We ran vdW-DF2 on neutral Ge on the Rh site (GeRh) in BaPdRhGe₂ [I-4m2] (25-atom cell) and found that its density of states within about 0.4 eV of the Fermi level is 0.529 states/eV per atom. When a Ge substitutional on Co (GeCo) in Heusler Co₂FeSi (1 in 16) is calculated with HSE06 hybrid DFT, the density of states within about 0.4 eV of the Fermi level is 0.112 states/eV per atom, the spin polarisation near the Fermi level is 78.71 %, the net spin moment of the cell is 49 μB and the largest spin moment on one atom is 3.380 μB. We ran HSE06 hybrid DFT on Pd₁₃Cu₃ [Amm2] and found that its density of states within about 0.4 eV of the Fermi level is 0.873 states/eV per atom. When ordered TiTa₀.₅Nb₀.₅Al₅Hg [Pmm2] (close pair) is calculated with DFT (PBEsol), the density of states within about 0.4 eV of the Fermi level is 0.504 states/eV per atom and the interaction energy of the pair (negative for attraction) is -0.714 eV. We ran r2SCAN+SOC on Ti₄TaRu₃Cu₂ [Cm] and found that its density of states within about 0.4 eV of the Fermi level is 0.619 states/eV per atom. We ran r2SCAN meta-GGA on Nb substituting for W in Hf2W2C3Si [P63/mmc] (25% Nb) and found that its density of states within about 0.4 eV of the Fermi level is 0.328 states/eV per atom. We ran r2SCAN meta-GGA on a neutral missing Zn atom (VZn) (8-fold site) in Rh₂PdZn₃ [P4/mmm] (24-atom cell) and found that its density of states within about 0.4 eV of the Fermi level is 0.605 states/eV per atom. When Co₃CuAl₄ [P4/mmm] is calculated with DFT (PBEsol), the density of states within about 0.4 eV of the Fermi level is 0.419 states/eV per atom. When a Fe substitutional on Ti (FeTi) in C54 titanium disilicide [Fddd] (1 in 12) is calculated with r2SCAN+SOC, the density of states within about 0.4 eV of the Fermi level is 0.339 states/eV per atom. We ran r2SCAN+D3(BJ) on NbMo₂SSe₅ [Cm] and found that its density of states within about 0.4 eV of the Fermi level is 0.340 states/eV per atom. When neutral Co on the Cu site (CoCu) in NbCo₄Cu [F-43m] (24-atom cell) is calculated with DFT (PBEsol), the density of states within about 0.4 eV of the Fermi level is 1.299 states/eV per atom, the spin polarisation near the Fermi level is -49.78 %, the net spin moment of the cell is 13.45 μB and the largest spin moment on one atom is 1.487 μB. When neutral interstitial Al (Alᵢ) in Mg₉In₂Al [P4/mmm] (48-atom cell) is calculated with r2SCAN+SOC, the density of states within about 0.4 eV of the Fermi level is 0.371 states/eV per atom. We ran DFT (PBEsol) on neutral interstitial Ar (Arᵢ) in MgIn₉Ga₂ [P4/mmm] (24-atom cell) and found that its density of states within about 0.4 eV of the Fermi level is 0.402 states/eV per atom. When neutral interstitial Hf (Hfᵢ) in HfFeGe [P4/nmm] (24-atom cell) is calculated with HSE06 hybrid DFT (remark: doubtful: the average over energy may be far from the value at the Fermi level itself, and can even change the other way), the density of states within about 0.4 eV of the Fermi level is 0.272 states/eV per atom. When an Ag substitutional on Bi (AgBi) in Au₄InBiSb₂ [I4/mmm] (1 in 4) is calculated with r2SCAN meta-GGA, the density of states within about 0.4 eV of the Fermi level is 0.458 states/eV per atom. We ran DFT (PBEsol) on a Ge substitutional on Bi (GeBi) (next to 1 Bi and 3 Pd) in PtPd₃Bi₈ [R-3] (1 in 16) and found that its density of states within about 0.4 eV of the Fermi level is 0.469 states/eV per atom. We ran vdW-DF on Pd7Te [Fm-3m] and found that its density of states within about 0.4 eV of the Fermi level is 1.282 states/eV per atom. When a Ni substitutional on Pd (NiPd) (next to 2 Au and 10 Pd) in Pd₇Au [Fm-3m] (1 in 28) is calculated with rev-vdW-DF2, the density of states within about 0.4 eV of the Fermi level is 1.520 states/eV per atom, the spin polarisation near the Fermi level is -12.09 % and the largest spin moment on one atom is 0.910 μB. We ran r2SCAN meta-GGA on neutral interstitial Sb (Sbᵢ) in CaCu₆Sb₄ [P3] (33-atom cell) and found that its density of states within about 0.4 eV of the Fermi level is 0.360 states/eV per atom. When Mo₂Si₃C₅ [Imm2] is calculated with OFR2, the density of states within about 0.4 eV of the Fermi level is 0.334 states/eV per atom. When WSi2C3 [P3m1] is calculated with WC, the density of states within about 0.4 eV of the Fermi level is 0.301 states/eV per atom. When a Ga substitutional on Sn (GaSn) (site 1 of 2) in MoPd₁₂Sn₃ [P4/mmm] (1 in 6) is calculated with r2SCAN+rVV10, the density of states within about 0.4 eV of the Fermi level is 0.393 states/eV per atom, the spin polarisation near the Fermi level is 26.11 %, the net spin moment of the cell is 2.276 μB and the largest spin moment on one atom is 1.026 μB. When AuSnSb [R3] is calculated with vdW-DF2, the density of states within about 0.4 eV of the Fermi level is 0.459 states/eV per atom. When an In substitutional on Bi (InBi) (11-fold site) in a sheet of CuBi (1 in 16) is calculated with r2SCAN+SOC, the density of states within about 0.4 eV of the Fermi level is 0.304 states/eV per atom. When CaRuC [P4/nmm] is calculated with DFT-LDA, the density of states within about 0.4 eV of the Fermi level is 0.453 states/eV per atom. We ran DFT-LDA on K3Ta2PbO9 [P-3m1] and found that its density of states within about 0.4 eV of the Fermi level is 0.442 states/eV per atom. We ran DFT (PBEsol) on a Sn substitutional on Ga (SnGa) in AgCu₂GaS₄ [I-42m] (1 in 4) and found that its density of states within about 0.4 eV of the Fermi level is 0.568 states/eV per atom. When Ag3ZnIn8 [Pm-3m] is calculated with TASK, the density of states within about 0.4 eV of the Fermi level is 0.355 states/eV per atom. When MnIr₁₁Sn₁₂ [P-31m] is calculated with r2SCAN meta-GGA, the density of states within about 0.4 eV of the Fermi level is 0.430 states/eV per atom, the spin polarisation near the Fermi level is -8.14 % and the largest spin moment on one atom is 4.018 μB. We ran vdW-DF2 on Cu3Ag3Sn2Sb2 [Pm] (remark: doubtful) and found that its density of states within about 0.4 eV of the Fermi level is 0.463 states/eV per atom. We ran DFT-LDA on TiNbO₄ [Pmma] and found that its density of states within about 0.4 eV of the Fermi level is 0.581 states/eV per atom and its largest spin moment on one atom is 0.000 μB. We ran WC on Mg₃Y₂CuAu [Amm2] and found that its density of states within about 0.4 eV of the Fermi level is 0.658 states/eV per atom.